Formula & Space group & Theory & Formation energy [eV atom⁻¹] \\
\hline
monoclinic ordered Mg0.5Hg0.5O & C2/c & OFR2 & -1.54 \\